DFT results

When CdB2O3F2 (P31m) is calculated with r²SCAN+rVV10, the formation energy is -2.54 eV/atom.

We ran r²SCAN on TiV2CrC4 (R3m) (+1.5% biaxial strain in the (0001) plane) and found that its atomic volume is 9.2 Å3/atom.